Compound & System & Method & Remark & Result \\
\hline
InGaZnO4 in the amorphous phase & Ga atom (bonded to 4 O; 3.32 Å from the defect) at an O vacancy (charge 0; the missing O was bonded to 1 In and 3 Zn; nearest metals Zn at 1.6 Å, Zn at 1.8 Å, In at 1.9 Å, Zn at 2.5 Å and Ga at 3.3 Å) & LAK on r2SCAN geometries & such values missed their lab check; a learned potential made the glass & ⁷¹Ga quadrupole coupling C_Q (eQV_zz/h) 9.5 MHz \\
amorphous In-Ga-Zn oxide (In:Ga:Zn = 1:2:1) & Ga atom (bonded to 4 O at 1.81 to 1.89 Å) (the highest in coupling of 3 such), defect-free, quenched sample 4 & r2SCAN with semicore states & such values missed their lab check; a learned potential made the glass & ⁷¹Ga quadrupole coupling C_Q (eQV_zz/h) 20.7 MHz \\
amorphous InGaZnO_x (In/Ga/Zn molar ratio 1/1/2) & Ga atom (bonded to 5 O; to 4 O without the defect; 3.80 Å from the defect) at an O vacancy (charge 0; the missing O was bonded to 2 Ga and 1 Zn; nearest metals Ga at 1.5 Å, Ga at 1.8 Å, Ga at 3.2 Å, Zn at 3.3 Å and Zn at 3.4 Å) & r2SCAN & such values missed their lab check; a learned potential made the glass; includes a lasting rearrangement of the glass & ⁷¹Ga quadrupole coupling C_Q (eQV_zz/h) 12.9 MHz; quadrupolar asymmetry parameter η_Q 0.38 \\
amorphous indium-gallium oxide (1:5 In:Ga) & Ga atom (bonded to 4 O; 3.74 Å from the defect) at an O vacancy holding one H (charge -1; as H on metal; the missing O was bonded to 3 Ga; nearest metals Ga at 2.1 Å, Ga at 2.2 Å, Ga at 2.3 Å, Ga at 3.1 Å and Ga at 3.7 Å) & r2SCAN & such values missed their lab check; a learned potential made the glass; metals trap two of the electrons, and in HSE06 such forms are almost never as stable as charge +1; includes a lasting rearrangement of the glass & ⁷¹Ga quadrupole coupling C_Q (eQV_zz/h) -11.6 MHz; quadrupolar asymmetry parameter η_Q 0.43 \\
amorphous gallium-zinc oxide (1:5 Ga:Zn) & Ga atom (bonded to 4 O; 3.94 Å from the defect) at an O vacancy holding one H (charge -1; as H on metal; the missing O was bonded to 4 Zn; nearest metals Zn at 1.4 Å, Zn at 1.6 Å, Zn at 1.8 Å, Zn at 2.2 Å and Zn at 3.6 Å) & HSE06 on r2SCAN geometries & such values missed their lab check; a learned potential made the glass; metals trap two of the electrons, and in HSE06 such forms are almost never as stable as charge +1 & ⁷¹Ga quadrupole coupling C_Q (eQV_zz/h) 25.5 MHz \\
amorphous InGaZnO_x (In/Ga/Zn molar ratio 2/1/2) & Ga atom (bonded to 4 O; to 5 O without the defect; 3.93 Å from the defect) at an O vacancy (charge 0; the missing O was bonded to 1 In and 2 Ga; nearest metals Ga at 1.2 Å, In at 1.9 Å, Ga at 2.1 Å, Ga at 3.3 Å and Zn at 3.4 Å) & HSE06 on r2SCAN geometries & such values missed their lab check; a learned potential made the glass; it may ionize in a larger cell & ⁷¹Ga quadrupole coupling C_Q (eQV_zz/h) 23.2 MHz \\
amorphous indium-gallium oxide (2:1 In:Ga) & Ga atom (bonded to 4 O at 1.81 to 1.91 Å) (the higher in coupling of 2 such), defect-free, quenched sample 1 & HSE06 on r2SCAN geometries & such values missed their lab check; a learned potential made the glass & ⁷¹Ga quadrupole coupling C_Q (eQV_zz/h) 20.6 MHz \\
amorphous Ga-Zn oxide (Ga:Zn = 2:1) & Ga atom (bonded to 4 O; 3.20 Å from the defect) at an O vacancy holding one H (charge +1; as H on metal; the missing O was bonded to 3 Ga; nearest metals Ga at 1.8 Å, Ga at 2.0 Å, Ga at 2.3 Å, Zn at 3.2 Å and Ga at 3.3 Å) & LAK on r2SCAN geometries & such values missed their lab check; a learned potential made the glass & ⁷¹Ga quadrupole coupling C_Q (eQV_zz/h) 18.2 MHz \\
amorphous InGaZnO_x (In/Ga/Zn molar ratio 2/2/1) & Ga atom (bonded to 4 O; 4.00 Å from the defect) at interstitial H (charge +1; as a hydroxyl; nearest metals Ga at 2.3 Å, Ga at 2.5 Å, Zn at 2.6 Å, In at 2.7 Å and Zn at 3.2 Å) & r2SCAN & such values missed their lab check; a learned potential made the glass & ⁷¹Ga quadrupole coupling C_Q (eQV_zz/h) -11.0 MHz; quadrupolar asymmetry parameter η_Q 0.54 \\
amorphous In-Ga oxide (In:Ga = 1:1) & Ga atom (bonded to 4 O; 3.45 Å from the defect) at an O vacancy (charge 0; the missing O was bonded to 3 In and 1 Ga; nearest metals Ga at 1.8 Å, In at 1.8 Å, In at 2.2 Å, In at 2.5 Å and Ga at 3.3 Å) & HSE06 on r2SCAN geometries & such values missed their lab check; a learned potential made the glass & ⁷¹Ga quadrupole coupling C_Q (eQV_zz/h) 9.8 MHz \\
amorphous In-Ga oxide (In:Ga = 1:2) & Ga atom (bonded to 4 O; 2.40 Å from the defect) at an O vacancy (charge +2; the missing O was bonded to 2 In and 2 Ga; nearest metals In at 2.1 Å, Ga at 2.4 Å, Ga at 2.5 Å, In at 2.5 Å and Ga at 3.6 Å) & HSE06 on r2SCAN geometries & such values missed their lab check; a learned potential made the glass & ⁷¹Ga quadrupole coupling C_Q (eQV_zz/h) 33.6 MHz \\
amorphous gallium-zinc oxide (5:1 Ga:Zn) & Ga atom (bonded to 5 O; 3.92 Å from the defect) at an O vacancy holding one H (charge -1; as H on metal; the missing O was bonded to 2 Ga and 1 Zn; nearest metals Ga at 1.2 Å, Ga at 1.8 Å, Zn at 2.5 Å, Ga at 3.3 Å and Ga at 3.3 Å) & HSE06 on r2SCAN geometries & such values missed their lab check; a learned potential made the glass; metals trap two of the electrons, and in HSE06 such forms are almost never as stable as charge +1; the sign means little, as η is near 1 & ⁷¹Ga quadrupole coupling C_Q (eQV_zz/h) 9.5 MHz \\